First-principles data

* diffusion of Mn along the Rh(111)–α-Al$_{2}$O$_{3}$(0001) coincidence boundary, Al$_{2}$O$_{3}$ being Al-terminated, lattices matched 3:1 by surface cells, in-plane rotation 30°, Al$_{2}$O$_{3}$ lattice strained to fit by -2.2% and -2.2%: RPBE (remark: the same calculation in r2SCAN missed its lab check; an idealized interface; the cell's two interfaces act on each other across the thin layer) relative energy of substitutional Mn, referenced to the most stable Mn state there 0.00 eV, energy of the Mn_Rh–v_Rh pair above the most favourable Mn configuration there 0.91 eV, relative stability of the Mn interstitial/interstitialcy (energy above the lowest-energy Mn state there) 1.03 eV